{"compound": "SiH3Br* → SiH2Br* + H* on Si-terminated HfSi(210) (b < c < a)", "method": "rev-vdW-DF2", "remark": "it probably has a faster way to split", "stretched Si-H bond length in the TS geometry (bond breaking) [Å]": 2.02, "rigid-slab imaginary frequency at the first-order saddle point, given as a positive number [cm^-1]": 397, "Bader charge on the adsorbate in the transition state (net) [e]": -0.89, "zero-point energy correction to the forward activation energy [eV]": -0.07}
{"compound": "adsorbate-free Ta(110)", "system": "Cl atom (bonded to 3 Ta of the surface; one of 2 alike) of reacted BCl3 (split into BCl (on Ta) and 2 × Cl (on Ta)), θ = 0.81 nm⁻²", "method": "RPBE ΔSCF on r2SCAN+rVV10 geometries", "remark": "not checked against measurements; other products may be lower", "ΔBE(Cl 2p3/2) vs. Cl bonded to B in BCl3(g) (adsorbate-free surface work function Φ added) [eV]": -2.48}
{"compound": "the aqueous cleavage of the Hf-O bond of Hf(OH)3-OHf(OH)3 (a cluster model of HfO2) by H2PO4⁻", "system": "3 further explicit waters, etchant at 1 mol/L, a path on which the metal first binds the new group", "method": "ωB97M-V/SMD//B3LYP-D4", "remark": "this method missed its lab check; includes the metal's uptake of water; the metal may hold too few waters; forms with a further bridge, which can be much lower, were left out", "electronic energy change on forming the reactant complex from the isolated reactants [kJ mol⁻¹]": -175.2, "INT electronic energy vs. separated reactants (non-water ligand added to metal, target bond unbroken) [kJ mol⁻¹]": -220.3, "ΔE(TS2, Hf–O cleavage + H transfer) vs. separated reactants [kJ mol⁻¹]": -168.0, "electronic energy of the product complex relative to the isolated reactants [kJ mol⁻¹]": -182.2}
{"compound": "Ag diffusion along the Cu(111)/Ta-terminated WC-type TaN(0001) coincidence interface", "system": "4:3 supercell match, relative rotation 30°, with the strain (-0.6% and -0.6%) applied to TaN", "method": "RPBE", "remark": "the same calculation in r2SCAN missed its lab check; an idealized interface", "Q along [-101] (formation + migration) [eV]": 0.99, "Q along [1-21] (formation + migration) [eV]": 0.99, "activation energy in the easiest direction minus the bulk value [eV]": -0.57, "difference between grain-boundary and bulk activation energies plus segregation energy (lowest-barrier direction) [eV]": -0.67}
{"compound": "GaN", "system": "Ir interstitial, charge 0, spin 1/2, about Cs symmetry, nucleus: Ga with 4 N at 1.91 to 2.06 Å and 1 Ir at 2.43 Å, 2.43 Å from the atom with the most spin, mean of 2 alike", "method": "PBEsol on HSE06 geometries", "spin-up minus spin-down electron count in the atom's Voronoi cell [electrons]": 0.014}
{"compound": "chlorinated α-Al2O3(0001) (5.1 nm⁻² terminal Cl, 5.1 nm⁻² bridging OH)", "system": "reaction O-H* + SiCl4 → O-SiCl3* + HCl (first ligand exchange), 1.37 nm² surface cell", "method": "r2SCAN+rVV10", "calculated E_gap (thin slab, incl. surface states, before reaction) [eV]": 5.96, "calculated gap between the highest occupied and lowest unoccupied levels of the reacted thin slab (surface states included, any gaseous product removed) [eV]": 4.66}
{"compound": "hexagonal SiC (4H, P6₃mc) with 1.3×10²¹ Cd atoms/cm³ occupying 2.78% of the C positions", "system": "periodic supercell, dopant charge state q = 0, h site next to 4 Si, undoped r2SCAN cell parameters, site point group 3m, SOC not included", "method": "LAK on r2SCAN geometries", "remark": "not checked against measurements; another form is close in energy, and other methods may prefer it", "doping-induced valence band edge shift (aligned at the host cores) [eV]": -0.151, "VBM spectral weight [%]": 83, "Cd character of the VBM [%]": 0.5, "spin splitting at the top of the valence band (E_minority − E_majority) [eV]": 0.002, "doping-induced conduction band edge shift (aligned at the host cores) [eV]": 0.057, "CBM spectral weight [%]": 80}
{"compound": "reaction SiH4* → SiH3* + H* on Ni-terminated δ-Ni2Si(100) (axes b < a < c) precovered with 2.9 CH2CHCH2 per nm²", "system": "1.05 nm² surface supercell", "method": "RPBE//rev-vdW-DF2", "remark": "not checked against measurements; the layer rearranges into a higher form than its reference, and a lower one may exist", "ΔE_r (each adsorbed species calculated separately) [eV]": -0.03}
{"compound": "C-type Sc2O3", "system": "Sc-site Al complexed with O-site F, lowest-energy configuration for each charge state", "method": "HSE06 hybrid DFT", "remark": "the supercell may bias an open shell's anisotropy; not checked against measurements", "lowest principal elastic dipole moment at charge 0 (positive sign: defect expands the lattice) [eV]": -8.5, "intermediate principal elastic dipole component, charge 0 (sign convention: positive = expansive) [eV]": -5.3, "largest eigenvalue of the defect force-dipole tensor at charge 0 (positive when the defect expands the lattice) [eV]": -4.5}
{"compound": "[Mn(C6H5O7)(H2O)3] species in an aqueous medium", "system": "octahedral, quintet, ligand bound by 1 alcohol O and 2 carboxyl O, protonated at carboxyl O; ligand, in any protonation state: citrate", "method": "ωB97M-V/SMD//B3LYP-D4 with no outer waters", "Mn charge in Knizia's intrinsic atomic orbital scheme [e]": 1.68, "intrinsic atomic orbital charge on the citrate ligand [e]": -2.08, "⟨q_IAO⟩ of the H₂O ligands [e]": 0.14, "most positive H atomic charge (IAO) [e]": 0.452, "integrated spin density on Mn": 3.88}
{"compound": "monoclinic ZrO2", "system": "O-site C, 3-fold Zr-coordinated O site, mean distance 2.09 Å, total magnetic moment 0 μB for q = +4 and 1 μB for q = +3", "method": "HSE06 hybrid DFT", "remark": "it has rearranged away from the named sites; such energies were too low in their lab check", "vertical emission energy for recombination of a conduction band electron with the defect in charge state +4 [eV]": 1.46, "E_opt (vertical), electron photoionization to the conduction band from charge +3 [eV]": 3.96}
{"compound": "3-atom Ni cluster on β-Si3N4(10-10) with 4.5 NH2 and 4.5 NH per nm²", "system": "prior to any reaction with the substrate", "method": "DFT (PBEsol)", "remark": "the same calculation in r2SCAN+rVV10 missed its lab check; may include a change of the surface itself; an atom lies within the surface; the flat form isn't level", "heaped or upright minus flat-lying energy difference [eV]": 0.34}